When a Ga atom (neighbours O at 1.83, 1.90 and 1.90 Å; nearest metal Ga at 2.99 Å; 1.69 Å from the defect) with the most spin in its sphere at an O vacancy (charge +1; the missing O was bonded to 3 Ga; nearest metals Ga at 1.7 Å, Ga at 1.7 Å, Zn at 3.1 Å, Ga at 3.3 Å and Zn at 3.3 Å) in non-crystalline In–Ga–Zn oxide with [In]:[Ga]:[Zn] = 1:3:2 is calculated with HSE06 on r²SCAN geometries (remark: not checked against measurements; a learned potential made the glass; this method's Ga and In couplings were 30 to 70% too small in two measured radicals; the isotropic part lacks core polarization; this form is never the stable one in HSE06), the isotropic ⁶⁹Ga hyperfine coupling is 1989 MHz, the principal ⁶⁹Ga hyperfine value (smallest in size) is 1917 MHz, the principal ⁶⁹Ga hyperfine value (middle in size) is 1919 MHz and the principal ⁶⁹Ga hyperfine value (largest in size) is 2131 MHz.

When a chromium atom occupying an aluminum lattice site in normal spinel magnesium aluminate is calculated with r²SCAN with HSE06 band edges (remark: this method missed its lab check on levels), the zero phonon line (electron capture at charge +1) is 5.31 eV, the relaxation energy (electron capture at charge +1) is 1.03 eV, the mean phonon energy (electron capture at charge +1) is 86 meV, the lower bound on the Huang Rhys factor (electron capture at charge +1) is 12.0, the classical barrier to nonradiative capture (electron capture at charge +1) is 4.43 eV and the emission width at 300 K (electron capture at charge +1) is 0.73 eV.

When the reaction N-H* + Ru(EtCp)(NC4H4) → N-Ru(EtCp)* + pyrrole (Ru(EtCp)(NC4H4) = (ethylcyclopentadienyl)(pyrrolyl)ruthenium) at a full inhibitor layer of acetic acid (bound by AcOH + NH2* → C2H3O2* + NH3; 4.3 per nm²) on a-Si₃N₄ with an areal density of 4.3 per nm² for NH₂ and 4.3 per nm² for NH (surface cell area 1.16 nm²) is calculated with HSE06-D3(BJ)//r²SCAN+rVV10 (remark: not checked against measurements; its edge-sharing tetrahedra may be unusually reactive; one patch of a glass that a learned potential made; the slab has a lower form), the transition-state energy (relative to the separated reactants) is 1.47 eV, the activation barrier (from the adsorbed state) is 2.38 eV, the shift of the transition-state energy by the inhibitor (inhibited less uninhibited surface, each at its best site) is 1.21 eV, the reaction energy (from the separated reactants to the adsorbed products) is 0.86 eV and the reaction energy (from the separated reactants to the separated products) is 1.98 eV.

We ran a collision-limit estimate on CCSD(T)//PBE0-D3(BJ) on the gas-phase reaction AlH2(NHMe) → AlH2 + NHMe (remark: not checked against measurements) and found that its log10 of an upper bound on the high-pressure rate constant in s⁻¹ (200 °C) is -28.5, its log10 of an upper bound on the high-pressure rate constant in s⁻¹ (300 °C) is -20.3 and its log10 of an upper bound on the high-pressure rate constant in s⁻¹ (400 °C) is -14.5.

We ran DFT (r2SCAN) on the carbon interstitial in α-quartz silica [P3₂21, No. 154] (spin magnetic moments of 1 and 0 μB in charge states -1 and -2, respectively) (remark: such values missed their lab check) and found that its relaxation energy (charge -1, from the geometry of charge -2) is 1.33 eV, its Huang Rhys factor (charge -1, from the geometry of charge -2) is 24, its effective phonon energy (charge -1, along the -1/-2 configuration coordinate) is 46 meV, its relaxation energy (charge -2, from the geometry of charge -1) is 1.34 eV, its Huang Rhys factor (charge -2, from the geometry of charge -1) is 23 and its effective phonon energy (charge -2, along the -1/-2 configuration coordinate) is 50 meV.

We ran optB88-vdW//rev-vdW-DF2 on Ti(C₆H₆)(NH₂)(ads) → Ti(NH₂)(ads) + C₆H₆(ads) on mixed-terminated (N/Ti) TiN(100) (remark: the same calculation in rev-vdW-DF2 missed its lab check) and found that its activation barrier from the adsorbed reactant is 1.68 eV.

We ran hybrid DFT (HSE06) on a chromium atom occupying a hafnium lattice site in triclinic HZO [P1̄, No. 2] (atomically ordered alloy) and found that its distance from the Cr atom to its nearest neighbour, O (charge +2) is 1.62 Å, its displacement of the Cr atom from the lattice site (charge +2) is 0.27 Å, its distance from the Cr atom to its nearest neighbour, O (charge +1) is 1.62 Å, its displacement of the Cr atom from the lattice site (charge +1) is 0.29 Å, its distance from the Cr atom to its nearest neighbour, O (charge 0) is 1.80 Å and its displacement of the Cr atom from the lattice site (charge 0) is 0.29 Å.

We ran DFT (LDA) on wurtzite Al0.75Sc0.25N with Mg on 4.17% of the cation sites and Si on 4.17% of the cation sites (stress-free, one quasi-random Al32Sc12Si2Mg2N48 cell, single domain) (remark: the same calculation in r2SCAN+rVV10 missed its lab check) and found that its piezoelectric constant d33 is 19.7 pm/V, its piezoelectric constant d31 is -7.2 pm/V, its piezoelectric constant d15 is -3.0 pm/V and its piezoelectric constant d33,f of a clamped film (along c) is 11.09 pm/V.

We ran hybrid DFT (HSE06) on a nitrogen atom occupying an oxygen lattice site in α-alumina (most favourable atomic arrangement for each defect charge) (remark: the supercell may bias an open shell's anisotropy; not checked against measurements) and found that its slope of the formation energy with tensile biaxial strain in the (001) plane (charge 0) is -61 meV/%, its slope of the formation energy with tensile strain under uniaxial stress along [100] (charge 0, minimum over orientations) is -43 meV/% and its slope of the formation energy with tensile strain under uniaxial stress along [100] (charge 0, maximum over orientations) is -11 meV/%.

We ran hybrid DFT (HSE06) on an O vacancy in amorphous In-Ga-Zn oxide (In:Ga:Zn = 3:1:1) (mean over sites, Fermi level at the conduction band minimum, against ½O2) (remark: a learned potential made the glass; not checked against measurements) and found that its formation energy (charge +2) is 2.66 eV.

When the N + Ag system (two neutral atoms in free space) (lowest electronic state found, head-on collision, vs. center-of-mass energy) is calculated with scalar-relativistic r²SCAN (remark: not checked against measurements), the distance of closest approach (at 1000 eV) is 0.4355 Å and the distance of closest approach (at 3000 eV) is 0.2813 Å.

We ran rev-vdW-DF2 on the elementary step H₂O* + * → OH* + H* on Co(0001) (remark: not checked against measurements) and found that its reaction energy (each species adsorbed separately) is -0.68 eV.